First-principles data

According to DFT-PBE, ZrTa<sub>2</sub>C<sub>3</sub> (10-10) (P-3m1, trigonal) (slab thickness = 8.4 Å) has an average nearest-neighbor distance of 2.094 Å, a slab thickness between the outermost nuclei of 7.091 Å and a separation of the closest pair of atoms of 1.993 Å.